First-principles data

At the BEEF-vdW on rev-vdW-DF2 geometries level, an ordered monolayer of the thiol C8H18S (R-SH → RS* + ½ H2, R = octyl) on bare Cu(110) surface (coverage 4.46 molecules nm⁻², 2 per surface cell) (remark: this kind of calculation missed its lab check; without the metal adatoms that real thiolates bind; such changes were mostly too negative; a thicker slab binds a little more weakly) shows a work function difference (coated minus uncoated) of -0.49 eV.

At the rev-vdW-DF2 level, the reaction Ru(cymene)(chd)* + O* → Ru(cymene)* + cyclo[CH(O)CH2CH2CHCHCH]* on Ru(10-15) precovered with 5.9 O per nm² (1.69 nm² cell, chd: 1,3-cyclohexadiene, cymene: p-cymene) (remark: the barrier may be far too high, as the path may not begin at the reactant's lowest pose; the layer rearranges into a higher form than its reference, and a lower one may exist; the search may have missed a lower arrangement of the layer; a lower path, on which other bonds change too, may exist; an earlier saddle may be higher) shows a Ru-C bond length in the transition state (breaking bond) of 2.74 Å, a forming C-O bond distance at the TS of 1.99 Å, an imaginary frequency of the transition state (magnitude, rigid slab) of 425 1/cm, a transition-state net Bader charge of the adsorbate of -0.48 e and a ΔZPE‡ (forward) of -0.01 eV.

At the PBE0-D3(BJ)//ωB97X-D3(BJ) level, the vapor-phase conversion of InCl₃ to In(CH₃C(O)O)Cl₂ by protonolysis with CH₃C(O)OH (byproduct HCl) (remark: the same calculation in ωB97M-V missed its lab check on activation energies; the saddle lies below the separated products) shows an enthalpy of the singlet transition state relative to the separated reactants at 298 K of -8.3 kJ/mol.

At the r²SCAN+rVV10 level, isolated tantalum adatom on an unsupported 2H-WS₂ monolayer (remark: the same atoms are lower as another defect; not checked against measurements) shows a defect formation energy in the neutral charge state, with the Ta chemical potential set by bcc Ta of 5.72 eV.

According to HSE06 ΔSCF on r²SCAN+rVV10 geometries, a C atom (in C2H5; bonded to 3 H and C) of reacted GaEt3 (split into C4H10Ga (on Al and N) and C2H5 (on Al)) on pristine AlN(10-10) (at a coverage of 1.08/nm²) (remark: not checked against measurements; other products may be lower) has a C 1s XPS chemical shift vs. C bonded to 3 H and one C in gaseous TEGa of -1.04 eV.

According to RPBE-D3//r²SCAN+rVV10, EtSH adsorbed on hydroxylated α-Al2O3(1-102), with 4.1 terminal OH and 4.1 bridging OH per nm² (coverage 0.82 per nm², reacted: split into C2H5S (on Al) and H (on O), 1 S-H bond opened) (remark: not checked against measurements; other products may be lower) has a reactive chemisorption energy, gas-phase reference (negative = exothermic) of -1.09 eV.

At the HSE06 level, Brᵢ in rutile tin dioxide [P4₂/mnm] (at the global minimum of its migration energy profile) (remark: a rival form or path lies close; not checked against measurements) shows a relaxation volume for q = +1, E_F at the VBM of 21.4 Å3 and a relaxation volume ΔV_rel of the +1 charge state, Fermi energy at the conduction band edge of 30.2 Å3.

According to PBEsol on r²SCAN+rVV10 geometries, a shorted capacitor of wurtzite Al0.67Sc0.33N (0001) between Ir(111) electrodes (8 cation planes thick, ordered alloy with zigzag chains of the rarer cation, fcc Ir strained to fit the film, abrupt single-domain model, polarized from bottom to top, with one N moved from the film's outermost layer into the electrode at the top interface, one per 55 Å², neutral cell) (remark: not checked against measurements) has a net energy of relocating that N atom into the electrode of 2.95 eV.